Computed values

Q: What does LAK on r2SCAN geometries give for an In atom (neighbours O at 2.09, 2.12, 2.13, 2.16 and 2.26 Å; nearest metal In at 3.16 Å; 4.21 Å from the defect) at an O vacancy (charge +1; the missing O was bonded to 2 Ga and 1 Zn; nearest metals Ga at 1.8 Å, Ga at 1.8 Å, Zn at 2.2 Å, Ga at 3.2 Å and In at 3.4 Å) in InGaZnO₄ in a low-density amorphous state at 5.24 g/cm³ (remark: a learned potential made the glass; this form is never the stable one in HSE06)?
A: The l = 0 component of the spin population in the atom's PAW augmentation sphere is 0.003 electrons, the p-orbital spin population in the atom's PAW sphere is 0.003 electrons and the d spin density integrated over the atom's PAW sphere is 0.001 electrons.